{"formula": "F/α-cristobalite SiO2(101) at a coverage of 4.9 nm⁻²", "case": "etch step (*O)SiF3 + CHF3(g) → *OCHF2 + SiF4(g) (CHF3 breaking the last Si-O back bond; once the site has reacted with 2 HF), 1.63 nm² cell", "xc": "transition-state theory on HSE06-D3(BJ)//r2SCAN+rVV10", "remark": "r2SCAN+rVV10 missed its lab check on barriers", "log10 of the rate of crossing the barrier in s⁻¹ (from the gas at 1 Torr, per free site, 25 °C)": -43.8, "log10 of the rate of crossing the barrier in s⁻¹ (from the gas at 1 Torr, per free site, 250 °C)": -24.7, "log10 of the rate of crossing the barrier in s⁻¹ (from the gas at 1 Torr, per free site, 600 °C)": -14.3, "log10 of the rate constant of crossing the barrier in s⁻¹ (from the adsorbed state, 25 °C)": -35.1}
{"formula": "2×1-reconstructed silicon (100) surface with each dimer capped by one OH and one H, every OH at the same end along the row", "case": "reaction O-H* + SiCl4 → O-SiCl3* + HCl (first ligand exchange), 1.18 nm² cell", "xc": "transition-state theory on rev-vdW-DF2//r2SCAN+rVV10", "remark": "r2SCAN+rVV10 missed its lab check on barriers", "log10 of the rate of crossing the barrier in s⁻¹ (from the gas at 1 Torr, per free site, 100 °C)": -2.1, "log10 of the rate of crossing the barrier in s⁻¹ (from the gas at 1 Torr, per free site, 200 °C)": -1.5, "log10 of the rate of crossing the barrier in s⁻¹ (from the gas at 1 Torr, per free site, 300 °C)": -1.1, "log10 of the rate of crossing the barrier in s⁻¹ (from the gas at 1 Torr, per free site, 400 °C)": -0.8, "log10 of the rate constant of crossing the barrier in s⁻¹ (from the adsorbed state, 100 °C)": 5.2, "log10 of the rate constant of crossing the barrier in s⁻¹ (from the adsorbed state, 200 °C)": 6.5}